First-principles data

Within DFT-PBEsol, a sheet of Hg3Pb2SiCl18 is found to have an E_vac − E_CBM of 6.09 eV.

Within HSE06@PBE, a sheet of Pt3TeSSe4 (+0.8% uniaxial strain along the shortest lattice vector) (remark: doubtful) is found to have an E_vac − E_CBM of 4.41 eV.

Within DFT-PBEsol, a sheet of SnBa3O4 (-1% uniaxial strain along the shortest lattice vector) (remark: doubtful) is found to have an E_vac − E_CBM of 2.97 eV.

A sheet of GeSb2Se2Te2 was studied in DFT-PBE (remark: doubtful), where its E_vac − E_CBM equals 5.19 eV.

Within DFT-PBEsol, a sheet of As2Te3 (+1.5% uniaxial strain along the shortest lattice vector) is found to have an E_vac − E_CBM of 4.26 eV.

Within DFT-PBE, a sheet of Ga6TeS2Se3 (remark: doubtful) is found to have an E_vac − E_CBM of 3.80 eV.

Within DFT (LDA), a sheet of Sn3Se5S (isotropic in-plane strain of +1%) is found to have an E_vac − E_CBM of 5.61 eV.

A sheet of SnW2S5Se was studied in DFT-PBE (remark: doubtful), where its E_vac − E_CBM equals 5.26 eV.

Within HSEsol, a sheet of TiS2 is found to have an E_vac − E_CBM of 5.54 eV.

Within RPBE, a sheet of ZrTe2O8 (in the unit cell of ZrMo2O8) is found to have an E_vac − E_CBM of 5.80 eV.

A sheet of Bi2Sb4Se6Te3 was studied in DFT-PBE, where its E_vac − E_CBM equals 4.81 eV.

Within HSE06@PBE, a sheet of In2SbAsSe3Te3 is found to have an E_vac − E_CBM of 4.78 eV.

Within DFT-HSE06, a sheet of Sn4SSe7 (remark: doubtful) is found to have an E_vac − E_CBM of 5.21 eV.

Within BLYP, a sheet of HfSe2 is found to have an E_vac − E_CBM of 5.15 eV.

Within DFT-r2SCAN, a sheet of InS (isotropic in-plane strain of +1.5%) is found to have an E_vac − E_CBM of 4.42 eV.

Within DFT-PBEsol, a sheet of MoSe2 is found to have an E_vac − E_CBM of 3.76 eV.